Within DFT (LDA), CaPtO3 in P6322 (remark: doubtful: it includes the strain energy of another functional's geometry) is found to have a formation energy from the elements of -1.89 eV per atom.